We ran r2SCAN+rVV10 on body-centered tetragonal In(001) on cubic BeS(100), coincidence cell 2 and found that its shortest distance across the interface is 2.52 Å and its interfacial dipole is -0.803 eV.